Calculated properties

Ru(0001) (clean surface), reaction C2H3O2* + NH3 → AcOH + NH2* at a full inhibitor layer of acetic acid (bound by AcOH → C2H3O2* + ½ H2; 7.6 per nm²), lateral cell area: 1.57 nm²
functional: optB88-vdW//r2SCAN+rVV10
remark: r2SCAN+rVV10 missed its lab check on layers' densities and losses
energy of the transition state with respect to the separated reactants: 1.03 eV
energy of the adsorbed products relative to the separated reactants: 0.89 eV
energy of the separated products relative to the separated reactants: 1.27 eV
gaseous product desorption energy: 0.38 eV